DFT results

formula; space group; theory; self-trapped hole (STH) level above Ev [eV]; EST (hole) [eV]
CuLi2PO4; Pmn21, no. 31; r2SCAN; 1.64; 0.77
CsKIn2F6; P21/m; r2SCAN+rVV10; 3.17; 1.57
cryolite-type ScNa3Cl6; -; r2SCAN+rVV10; 2.84; 1.02
Na6B2O7; Pc, no. 7; r2SCAN; 3.37; 1.62
Y2O2S; Immm, no. 71; r2SCAN; 1.58; 0.53
CuMgBeAlS4; I-4; r2SCAN; 0.37; 0.13
Rb6K2Na3InAl4F24; Cm; r2SCAN; 4.17; 2.02
Al4GaNa8HSi6BO26F; P1, no. 1; r2SCAN; 3.43; 1.68